crystal  space group  functional  shear modulus [GPa]  Young's modulus [GPa]
Sm2FeIr3  #166  r2SCAN  68  180
Cd2Si2SbP3  #5  r2SCAN+rVV10  36  93
MgC20N2F28  #2  r2SCAN+rVV10  7  19
ZrMoSb4  #8  r2SCAN  65  159
SrCu6Ga6  #71  r2SCAN  60  149
FeSbSe  #14  r2SCAN  94  222
Ca6AuIn2  P-62m  r2SCAN  15  40
Cu2SnSeS2  #44  r2SCAN+rVV10  28  74
Pr3Ni6Si2  #229  r2SCAN  57  146
Ca2CuAl  #225  r2SCAN+rVV10  21  55
V3Zn  Pm-3n  r2SCAN  64  166
Sb3Te2  #164  r2SCAN  17  42